Calculated properties

When Hf2TaNbS4Se4 (C2/m) is calculated with rVV10, the formation energy is -1.18 eV/atom. We ran HISS+SOC on ordered BePbP₁.₅Sb₀.₅ (C2) (remark: doubtful) and found that its computed band gap is 0.39 eV. We ran DFT-HSE06 on Ga4Se5S (Cm) and found that its computed band gap is 1.62 eV. When WTiC₂ (P31m) is calculated with PET-OMat-S (machine-learned potential) (remark: without LO-TO splitting), the highest zone-center phonon frequency is 770 cm-1. When ordered Si₀.₅Sn₀.₁₂₅Ge₀.₃₇₅ (P1) is calculated with DFT-r2SCAN, the volume is 22.7 Å³/atom. When MgZn₂SSe₂ (Cmc2₁) is calculated with DFT-PBEsol, the transverse speed of sound in a polycrystal is 2.344 km/s and the elastic Debye temperature is 277.4 K. When ordered TiSe₀.₅S₀.₅ (Imma) is calculated with AM05, the volume is 17.1 Å³/atom. When NaCu₂AsTe₄ (I4̄2m) is calculated with HSE03, the volume is 29.9 Å³/atom. When B11 TiAg (shear strain of +2.4% between the [100] and [001] directions) is calculated with OFR2, the density of states within about 0.2 eV of the Fermi level is 0.423 states/eV per atom, the mean Fermi velocity is 4.200 10⁵ m/s, the energy relative to the unstrained cell is 2.065 meV/atom and the shear stress is 1.621 GPa. We ran PBEsol+DMFT on ordered CuCd₀.₅Zn₀.₅O₂ (I4̄2m) and found that its largest lasting moment of a d shell in the paramagnet is 0.806 μB and its largest instantaneous moment of a d shell is 0.926 μB. We ran DFT-r2SCAN on Zr₂N (P4₂/mnm) (lattice parameters set to Ti₂N values) and found that its mean distance to the nearest neighbour is 2.045 Å and its mean distance from the Zr site to its 3 nearest neighbours is 2.079 Å. We ran r2SCAN+D3(BJ) on MgCuO2 (Cmme) and found that its volume is 9.2 Å³/atom.